crystal	symmetry	case	functional	remark	result
CoPdSi4	R-3m	-3% uniaxial strain along [0001]	rSCAN	doubtful: the average over energy may be far from the value at the Fermi level itself, and can even change the other way	mean density of states in a window of roughly ±0.4 eV centred on EF 0.203 states/eV per atom
ordered Mg0.5Zn0.5	P6_3/mmc	-	LDA	-	mean density of states in a window of roughly ±0.4 eV centred on EF 0.337 states/eV per atom
TaW3Si8	Pmmm	-	GGA-PBEsol	-	mean density of states in a window of roughly ±0.4 eV centred on EF 0.207 states/eV per atom
Sn3Si3C4Ge2	P3m1	+0.5% [1-100] uniaxial strain	rev-vdW-DF2	-	mean density of states in a window of roughly ±0.4 eV centred on EF 0.149 states/eV per atom; energy relative to the unstrained structure 0.118 meV atom⁻¹; uniaxial stress (tension positive) 0.668 GPa
TiSn3S8	Pm	+1.6% biaxial strain in (001), no Poisson relaxation	PBE+D3(BJ)	-	mean density of states in a window of roughly ±0.4 eV centred on EF 0.134 states/eV per atom; energy relative to the unstrained structure 4.963 meV atom⁻¹; average in-plane stress (tensile positive) 2.337 GPa
MnFe2Ru2Ni7	Pmmm	-	SCAN	-	mean density of states in a window of roughly ±0.4 eV centred on EF 0.790 states/eV per atom; spin polarization near the Fermi level -3.70 %; largest local spin magnetic moment μ_spin 3.424 Bohr magnetons
HgSnMgO3	Pmm2	at a pressure of 12 GPa	AM05	doubtful	mean density of states in a window of roughly ±0.4 eV centred on EF 0.096 states/eV per atom
FeSbS4	Cm	+4.5% [010]/[001] shear strain	PBE+D3(BJ)	-	mean density of states in a window of roughly ±0.4 eV centred on EF 0.751 states/eV per atom; largest local spin magnetic moment μ_spin 1.858 Bohr magnetons; energy relative to the unstrained structure 0.829 meV atom⁻¹; shear stress 0.256 GPa
HfZrTi2Ge4Si4	C222	-1.5% [010] uniaxial strain	optB88-vdW	-	mean density of states in a window of roughly ±0.4 eV centred on EF 0.356 states/eV per atom
Nb2CN	Imma	-	PW91	-	mean density of states in a window of roughly ±0.4 eV centred on EF 0.440 states/eV per atom
Na3W4O12	Im-3m	-	GGA-PBE	-	mean density of states in a window of roughly ±0.4 eV centred on EF 0.173 states/eV per atom
RuNi3Si8	Cmmm	-	GGA-PBEsol	-	mean density of states in a window of roughly ±0.4 eV centred on EF 0.238 states/eV per atom
Sn2Si4C3Ge3	P3m1	-	PBE+SOC	-	mean density of states in a window of roughly ±0.4 eV centred on EF 0.103 states/eV per atom
Mg7MnAs4	P-42m	-	GGA-PBE	-	mean density of states in a window of roughly ±0.4 eV centred on EF 0.500 states/eV per atom; spin polarization near the Fermi level -27.91 %; largest local spin magnetic moment μ_spin 3.337 Bohr magnetons
AgInCr4Se8	F-43m	-2.25% isotropic strain within the (111) plane	LDA	-	mean density of states in a window of roughly ±0.4 eV centred on EF 0.147 states/eV per atom; spin polarization near the Fermi level 53.59 %; largest local spin magnetic moment μ_spin 3.286 Bohr magnetons
Hf3ZrNb2N6	P3m1	+2.4% biaxial strain in (0001), no Poisson relaxation	r²SCAN	-	mean density of states in a window of roughly ±0.4 eV centred on EF 0.381 states/eV per atom; average in-plane stress (tensile positive) 14.31 GPa